formula, space group, system, method, remark, result
BaAu2SiSe4 (001), No. 23, 8.2 Å slab, r2SCAN+rVV10, -, ionization potential 5.7 eV
BaMgO2, No. 152, "V_O[0], pure-element reservoirs, 36-atom supercell", r2SCAN, -, ΔE_f 6.4 eV
Fe4CoPtNi2, No. 25, "Cr_Fe (next to 4 Co, 4 Fe, 2 Ni and 2 Pt), 1-in-16 replacement", PBEsol, doubtful, density of states within about 0.4 eV of the Fermi energy 0.980 states/eV per atom; near-E_F spin polarization -22.39 %; net μ_spin per cell 47.19 Bohr magnetons; maximum local spin moment 2.664 Bohr magnetons
WAl5, P6322, "Hg substituting for Al (site 1 of 3), 1 in 30", r2SCAN, -, substitution energy E_sub 2.0 eV
RbAg3Se2, C2/m, -, HSE06, -, computed widest band gap in the vicinity of the Fermi level 0.823 eV; computed E_gap (HOMO-LUMO) 0.823 eV
EuFCl (100), No. 129, 4.0 Å slab, HSE06, -, ionization potential 4.6 eV
Ca4BiTe2Br, I4/mmm, -, PET-OMAD-S (machine-learned potential), -, volume per atom 31 Å3/atom
Ca2Mg3Ir, No. 194, -, r2SCAN+D3(BJ), -, volume per atom 23 Å3/atom